Task: estimate the PBE result for rhombohedral IrCoSi₄ (No. 166) (P = 16 GPa).
Answer: volume 13 Å³/atom

Q: What does PBEsol give for an atomically thin sheet of Hf₄VSnS₁₂ (remark: doubtful: the run may have ended in a false, metastable or unconverged electronic or spin state)?
A: The electron affinity is 5.9 eV.

Task: estimate the PBEsol result for monoclinic TiV₂NbO₈ (No. 6) (under uniaxial strain of +1.5% in the [001] direction).
Answer: density of states within about 0.4 eV of the Fermi level 0.319 states/eV per atom, spin polarisation near the Fermi level 46.01 %, largest spin moment on one atom 0.927 μB, energy relative to the unstrained cell 0.394 meV/atom and uniaxial stress, positive in tension 0.601 GPa

Q: What does MACE-MPA-0+D3(BJ) (machine-learned potential) give for rhombohedral Al₄P₂AsSb (No. 160)?
A: The elastic constant C44 is 31.78 GPa, the Poisson's ratio (Hill average) is 0.324, the Vickers hardness (empirical estimate) is 5.196 GPa, the longitudinal speed of sound in a polycrystal is 6.262 km/s, the transverse speed of sound in a polycrystal is 3.193 km/s and the elastic Debye temperature is 377.0 K.

Q: What does PBE+D3(BJ) give for trigonal YMoSe₃ (No. 156)?
A: The volume is 26 Å³/atom.

Task: estimate the r2SCAN result for HfTi2Mo3N6 (P3m1) (-0.8% biaxial strain in the (0001) plane).
Answer: strain normal to the (0001) plane 0.486 %

Task: estimate the optB86b-vdW result for monoclinic Ge₂N₂O (No. 9).
Answer: calculated smallest direct gap 2.682 eV

Task: estimate the r2SCAN result for orthorhombic BiP₃Se₂Te₄ (No. 44) (P = 4 GPa).
Answer: lattice constant a 3.954 Å, lattice constant b 5.779 Å, lattice constant c 20.94 Å, density 6.734 g/cm³, mean distance to the nearest neighbour 2.768 Å and shortest distance from Se to its first shell of neighbours 2.761 Å